Simulation summary

PBE0-D3(BJ)//ωB97X-D3(BJ) predicts that O⁻ production by DEA to gas-phase SO2Cl with SOCl as the neutral fragment (remark: not checked against measurements) has a reaction threshold energy from thermochemistry at 0 K of 2.26 eV.
PBEsol ΔSCF on r2SCAN+rVV10 geometries gives a C atom (in C4H10AlO; bonded to H, O and 2 C) of reacted AlMe2(OiPr) (split into C4H10AlFO (with F from the slab, on F) and CH3 (on Si)) on β-Si3N4(0001) with 6.0 F and 6.0 NH per nm² (adsorbed at an areal density of 0.67/nm²) (remark: not checked against measurements; other products may be lower) a C 1s CLS (zero at C attached to H, O and 2 C in gas-phase Me2AlOiPr) of -0.64 eV.
HSE06 predicts that Al on Si's site next to Pt on Si's site in diamond cubic Si in Fd-3m (charge 0, spin 1/2, about C1 symmetry, nucleus: Si with 1 Pt at 2.34 Å and 3 Si at 2.34 to 2.39 Å, 4.02 Å from the atom with the most spin) (remark: the isotropic part lacks core polarization) has a ²⁹Si HFC A_xx (principal value of smallest magnitude) of -15.9 MHz, a median-magnitude eigenvalue of A(²⁹Si) of -17.9 MHz and a largest-magnitude principal component of A(²⁹Si) of -44.2 MHz.
RPBE ΔSCF on r2SCAN+rVV10 geometries predicts that a surface Ru atom (bonded to 9 Ru, and to O and Ru of the adsorbate; 0.1 Å above the adsorbate-free surface's top heavy atom) beside the adsorbed product of the step RuO4 → RuO3* + O* on clean (0001) surface of ruthenium (adsorbed at an areal density of 0.99/nm²) (remark: its lab check passed, but had no case like this; the product may have lower forms) has a Ru 3d5/2 core-level binding energy relative to E_F (calibrated against one experimental peak) of 280.14 eV and a XPS chemical shift of Ru 3d5/2 from the substrate component of 0.15 eV.
ωB97M(2)//PBE0-D3(BJ) predicts that the gas-phase reaction SiH3CH2CHCH2 → SiH3CHCHCH2 + H (remark: not checked against measurements) has a molar reaction enthalpy at 298 K of 359.5 kJ mol⁻¹.
PBE0-D3(BJ)//ωB97M-V predicts that the gas-phase reaction Ag(OEt) → Ag(OH) + C2H4 (remark: not checked against measurements) has a single-step barrier height in enthalpy at 298 K of 184.5 kJ mol⁻¹.
optB86b-vdW gives monolayer GaSe-type AlS on a polar monolayer of CuInP2S6 (√3×√3 on 1×1 cells, rotated by 30°, the polar layer strained to fit, the polar layer's dipole away from GaSe-type AlS, which lies on its side without the Cu) (remark: not checked against measurements) an E_VBM − E_vac (top side) of -6.323 eV and an energy of the conduction band bottom with the top-side vacuum level set to zero of -4.894 eV.
r2SCAN+rVV10 predicts that hydroxylated α-Al2O3(0001), with 15.3 bridging OH per nm², after adsorbing 4.4 HCl per nm² (1.37 nm² cell) has a mean Bader charge per added chlorine atom bonded to 1 H of -0.51 e and a d(Cl-H), mean for added Cl bonded to 1 H of 1.415 Å.
B2GP-PLYP-D3(BJ)//ωB97X-D3(BJ) predicts that the gas-phase ion-pair formation e⁻ + MoCl5(NHtBu) → MoCl4(NHtBu)⁺ + Cl⁻ + e⁻ (remark: not checked against measurements; the neutral has a lower form) has a reaction threshold energy from thermochemistry at 0 K of 6.19 eV.
r2SCAN+rVV10 on rescaled rev-vdW-DF2 geometries gives Ni in place of one Al atom in the top plane of the Al-terminated Al3Ti(110) surface (remark: the same calculation in rev-vdW-DF2 missed its lab check on pure metals) a substitution energy relative to bulk Al and ferromagnetic bulk Ni of 0.76 eV and a solute segregation energy (zero at the corresponding site 5.4 Å deep, negative where this site is more stable) of 0.15 eV.
r2SCAN+rVV10 predicts that an unsupported 6-cation-layer ZrO2 (100) slab cleaved from the antipolar Pbca phase (hkl in the 10.1 × 5.3 × 5.1 Å cell setting, O → 2 Cl substitution at a coverage of 1 per 27 Å² on each surface) (remark: not checked against measurements; the k-mesh can miss a band edge) has a two-surface average ionization energy (IE) of 7.82 eV, an average electron affinity (EA) of the top and bottom surfaces of 4.69 eV and a calculated band gap (counting any surface states) of 3.13 eV.
PBEsol on r2SCAN geometries gives shear displacement of 1/6[11-2] across the (111) slip plane in cubic Ir in Fm-3m (ε_∥ = −2% (biaxial, in-plane, tension positive)) (remark: not checked against measurements) an unstable stacking energy, atoms relaxed only perpendicular to the fault plane of 716 mJ/m² and a generalised stacking fault energy at complete slip, with relaxation restricted to the normal direction of 403 mJ/m².
r2SCAN+rVV10//rev-vdW-DF2 gives the reaction RhCl(PF3)* → Rh(PF3)* + Cl* on Rh(211) (remark: this method puts whole depositions too far uphill; the slab's lower magnetic state isn't used) a ΔE of reaction with adsorbates at infinite separation of -0.18 eV.
LAK on r2SCAN geometries gives an O atom (bonded to 3 In and 1 Zn; to 2 In and 1 Zn without the defect; 3.20 Å from the defect) at interstitial H (charge +1; as a hydroxyl; nearest metals In at 2.5 Å, In at 2.7 Å, In at 2.7 Å, Zn at 2.8 Å and Zn at 2.9 Å) in amorphous In-Zn mixed oxide with a molar In-to-Zn ratio of 1:1 (remark: such values missed their lab check; a learned potential made the glass; includes a lasting rearrangement of the glass) a ¹⁷O quadrupole coupling constant (C_Q) of 1.11 MHz.
r2SCAN+rVV10 predicts that Hf(OEt)4 adsorbed on α-cristobalite SiO2(101) with 2.4 OSiMe3 and 2.4 OH per nm² (coverage 0.61 per nm², intact) (remark: not checked against measurements; one of several forms of this termination; counts from the monomer, though the vapour can be largely dimers) has an electronic adsorption energy ΔE_ads, exothermic negative of -1.07 eV.
transition-state theory on r2SCAN+rVV10 gives tricarbonyl(cycloheptatriene)molybdenum adsorbed on bare platinum(111) (cell footprint 1.07 nm²) (remark: a lower, reacted state exists; crowded by its periodic images; its electronic state is in doubt; the adsorbed molecule has a nearly broken bond) an activation energy for molecular desorption from the Arrhenius equation at 250 °C of 4.40 eV, a log10 of the prefactor of molecular desorption in s⁻¹ at 250 °C of 21.5, a log10 of the rate constant for non-dissociative desorption in s⁻¹ at 150 °C of -30.9, a log10 of the rate constant for non-dissociative desorption in s⁻¹ at 250 °C of -20.9, a log10 of the rate constant for non-dissociative desorption in s⁻¹ at 350 °C of -14.1 and a log10 of the rate constant for non-dissociative desorption in s⁻¹ at 450 °C of -9.2.
r2SCAN on HSE06 geometries gives a gallium antisite on the nitrogen site in wurtzite GaN in P63mc (charge +1, spin 3/2, about C3v symmetry, nucleus: Ga with 4 N at 1.96 to 1.97 Å, 3.27 Å from the atom with the most spin) an e²qQ/h for ⁶⁹Ga of 1.09 MHz and a net spin within the atom's Voronoi cell of 0.002 electrons.
rev-vdW-DF2 gives SiHN(C(CH3)(NCH3))(CH3)* → Me-amd* + SiH* on the Cu(111) surface (Me-amd: N,N'-dimethylacetamidinate) (remark: not checked against measurements) a ΔE of reaction with adsorbates at infinite separation of 0.33 eV.
r2SCAN on r2SCAN+rVV10 geometries predicts that a Mo atom (bonded to 2 O and 2 Cl, and to 2 O of the surface) of intact adsorbed MoO2Cl2 on bare monoclinic HfO2(-111) (coverage 0.76 per nm²) (remark: less sure, as electrons probably drifted into a level that the hole pulls down) has a Bader charge of Mo with the core hole (hole charge included) of 2.27 e and a gain in QTAIM electron population of the adsorbate due to the core hole (exaggerates the charge transfer) of 0.56.
HSE06 ΔSCF predicts that a Hf atom (bonded to 5 O at 2.02 to 2.42 Å and 1 N at 2.16 Å; bonded to the added N; 0.3 Å into the amorphous HfO2 from the interface) at an O vacancy with added NH (charge 0; 1.2 Å into the amorphous InGaZn4O7 from the interface) in a stack of a-HfO2 on a-InGaZn4O7 (remark: atoms' shifts narrowly missed their lab check; one small model of the interface; the frozen core made Hf's shifts 21% too large in test molecules) has a Hf 4f core-level shift relative to the same atom in the defect-free structure of -0.10 eV.
HSE06 on r2SCAN geometries gives an O atom (bonded to 1 In, 1 Ga and 1 Zn; 3.10 Å from the defect) at an O vacancy holding one H (charge -1; as H on metal; the missing O was bonded to 3 In and 1 Zn; nearest metals Zn at 1.9 Å, In at 2.2 Å, In at 2.2 Å, In at 2.8 Å and Zn at 3.5 Å) in a-In–Ga–Zn–O with cation ratio In:Ga:Zn = 2:1:1 (remark: such values missed their lab check; a learned potential made the glass; it may ionize in a larger cell; metals trap two of the electrons, and in HSE06 such forms are almost never as stable as charge +1) a ¹⁷O quadrupole coupling constant (C_Q) of 6.28 MHz.
HSE06 predicts that t-phase ZrO2 (space group P42/nmc) with 3.12 cation% Ca and 6.25 cation% Nb (unstressed, disorder represented by a single Zr29Nb2CaO64 quasirandom cell) (remark: not checked against measurements) has a calculated band gap (counting any defect levels) of 5.09 eV.
r2SCAN-D4//ωB97X-D3(BJ) predicts that the gas-phase dissociation GeH3(NEtMe) → GeH2(NEtMe) + H (remark: not checked against measurements) has a BDE(0 K) of 3.17 eV.
transition-state theory on rev-vdW-DF2//r2SCAN+rVV10 predicts that the reaction [C4H9S]* + MoO2Cl2 → Cl* + [C4H9S]MoO2Cl at a full inhibitor layer of butanethiol (bound by BuSH + OH* → C4H9S* + H2O; 3.1 per nm²), less one molecule per cell, on amorphous Ta2O5 with 4.7 OH per nm² (1.27 nm² cell, gas at 10 Pa) (remark: not checked against measurements; one patch of a glass that a learned potential made; the slab has a lower form; with estimated vibrations) has an Arrhenius activation energy of the reaction from the adsorbed state at 400 °C of 0.39 eV, a log10 of the rate constant from the adsorbed state in s⁻¹ at 400 °C of 10.0, a base-10 logarithm of the reverse rate coefficient in s⁻¹ at 400 °C of 9.4 and a log10 of the probability of reaction per gas-surface collision at 400 °C of -2.2.